First-principles data

Task: estimate the rVV10 result for Hf2TaReS4Se4 [C2/m].
Answer: E_f -0.97 eV/atom

Task: estimate the HSE06+D3(BJ) result for ordered InSe0.25S0.75 [No. 8] (biaxially strained by +0.5% in the (100) plane).
Answer: theoretical minimum direct energy gap 1.391 eV, total energy per atom referenced to zero strain 0.393 meV per atom and mean in-plane stress (negative in compression) 0.474 GPa